Simulation summary

DD-PBE0 on HSE06 geometries gives substitutional As neighboring substitutional N in diamond (carbon) (charge +1, spin 1/2, about Cs symmetry, nucleus: C with 4 C at 1.49 to 1.55 Å, 1.49 Å from the atom with the most spin) an isotropic ¹³C hyperfine coupling constant of -14.8 MHz, a ¹³C anisotropic hyperfine parameter b (A∥ = a + 2b) of 0.80 MHz and a Voronoi atomic spin population ρ of -0.006 electrons.

DD-PBE0 on HSE06 geometries gives Al on Si's site next to Sc on Si's site in 4H-SiC (P63mc) (4H polytype, charge -1, spin 1/2, on the hexagonal site of Si and the quasi-cubic site of Si, about Cs symmetry, nucleus: C with 3 Si at 1.85 Å and 1 Al at 1.95 Å, 3.08 Å from the atom with the most spin, mean of 2 alike) an isotropic ¹³C hyperfine coupling constant of 4.62 MHz, a ¹³C anisotropic hyperfine parameter b (A∥ = a + 2b) of 3.09 MHz and a Voronoi atomic spin population ρ of 0.026 electrons.